Calculated properties

4H-silicon carbide, As replacing Si paired with F replacing C, 4H polytype, charge 0, on the Si site with 4 C at 1.89 to 1.90 Å and the C site with 4 Si at 1.89 Å, atom: As with 3 C at 1.97 to 2.00 Å and 1 F at 2.56 Å, part of the defect
functional: HSE06 ΔSCF on r²SCAN geometries
remark: such values missed their lab check
As 3d core-level shift with respect to As_Si in the +1 charge state: -1.99 eV

GaAs (gallium arsenide), Te replacing As paired with Zn replacing Ga, charge 0, atom: As with 1 Zn at 2.41 Å and 3 Ga at 2.43 Å, 2.4 Å from the defect
functional: HSE06 ΔSCF on r²SCAN geometries
remark: such values missed their lab check; one k-point can split like atoms by about 0.3 eV
As 3d binding energy shift with respect to the pristine bulk: -0.28 eV

wurtzite GaN in P63mc, As on N's site next to interstitial Li, charge +1, atom: As with 4 Ga at 2.26 to 2.28 Å and 1 Li at 2.56 Å, part of the defect
functional: r²SCAN ΔSCF
remark: such values missed their lab check
As 3d core-level shift with respect to As_Ga in the +2 charge state: -4.57 eV
initial-state contribution to the As 3d core-level shift relative to substitutional As on the Ga site in charge state +2: -4.64 eV
final-state screening term in ΔEB(As 3d) relative to As_Ga(q = +2): 0.07 eV

CuAu-I ordered GaInAs2 in P-4m2, Be replacing Ga paired with a H interstitial, In and Ga in alternate (001) planes (the real alloy is mostly random), charge 0, atom: As with 1 H at 1.53 Å, 1 Ga at 2.47 Å and 2 In at 2.64 Å, 1.5 Å from the defect
functional: r²SCAN ΔSCF
remark: such values missed their lab check; one k-point can split like atoms by about 0.3 eV
As 3d binding energy shift with respect to the pristine bulk: 0.53 eV
As 3d initial-state CLS vs. defect-free bulk: 0.36 eV
ΔEB(As 3d) due to final-state effects (vs. the pristine host): 0.17 eV

zinc-blende AlAs in F-43m, Si on Al's site next to a vacancy of Al, charge -2, atom: As with 1 Si at 2.33 Å and 2 Al at 2.46 Å, 2.3 Å from the defect
functional: PBEsol ΔSCF on r²SCAN geometries
remark: such values missed their lab check; one k-point can split like atoms by about 0.3 eV
As 3d binding energy shift with respect to the pristine bulk: -0.81 eV